Computed values

Compound, Symmetry, Case, Theory, "Near-Fermi-level density of states (DOS, window half-width ≈ 0.4 eV) [states/eV per atom]"
Co2AuAgSn4, P2/m, -, SG4, 0.645
IrSiTa, Pnma, "silver on the iridium site (Ag_Ir), 12.5% Ag doping", HSE, 0.243
BaIn2IrPd, P4/nmm, "neutral vacancy on the indium sublattice (V_In) (4-fold site), 30-atom supercell", r2SCAN+rVV10, 0.473
Mo3NbS7Se, Cm, "neutral vacancy on the sulfur sublattice (V_S) (site 2 of 7), 24-atom supercell", DFT-LDA, 0.383